{"compound": "Bi4GeTe7", "space_group": "P-3m1", "method": "r2SCAN+D4", "magnetic moment [μB/atom]": 0.00}
{"compound": "V72CuGe23N24", "space_group": "Fmm2", "method": "DFT-r2SCAN", "remark": "the magnetic order is undecided", "magnetic moment [μB/atom]": 0.01}